DFT results

* LiYGa4 (P-6m2), neutral Y-on-Ga antisite (7-fold site), 36-atom cell, from the pure elements: GGA-PBE energy of formation 1.63 eV
* Nb2CS2, P substituting for S in a sheet, 7.14% P: LDA (remark: doubtful) work function φ 5.77 eV
* orthorhombic TiMo (Cmmm), (010)-oriented surface, 6.9 Å film: GGA-PBEsol near-Fermi-level density of states (DOS, window half-width ≈ 0.2 eV) 1.198 states/eV per atom
* MgHgTe2 (R3m), (11-20) surface, 6.9 Å film: LDA calculated direct band gap 1.357 eV
* monoclinic ordered Hf0.25Ti0.75N (C2/m), (010)-oriented surface, 7.6 Å film: GGA-PBEsol mean distance to the closest neighbouring atom 2.022 Å, film thickness measured between the outermost atomic centers 6.074 Å, shortest interatomic distance 1.943 Å
* orthorhombic lanthanum tritelluride (LaTe3) (Cmcm), sheet, 2 layers: PBEsol+D3(BJ) (remark: doubtful) near-Fermi-level density of states (DOS, window half-width ≈ 0.2 eV) 0.262 states/eV per atom
* rhombohedral AgAl6 (R-3): PET-MAD-S 1.6 (machine-learned potential) (remark: without LO-TO splitting) highest optical phonon frequency at Γ 323 cm^-1
* fluorite cadmium fluoride (Fm-3m), (111)-oriented surface, 15.6 Å film: rVV10 (remark: doubtful: it includes the strain energy of another functional's geometry) surface energy σ 0.51 J/m2